tetragonal SrTiO3 (I4/mcm, no. 140), V_{Ti} center, charge -3, spin 1/2, about C1 symmetry, nucleus: Sr with 12 O at 2.60 to 3.05 Å, 3.05 Å from the atom with the most spin, mean of 2 alike
functional: DD-PBE0 on HSE06 geometries
remark: this charge is never the stable one; some of the distortion may be the host's own; the isotropic part lacks core polarization
isotropic ⁸⁷Sr hyperfine coupling constant: 0.84 MHz
axial hyperfine constant b(⁸⁷Sr) (with A∥ = a + 2b): -0.17 MHz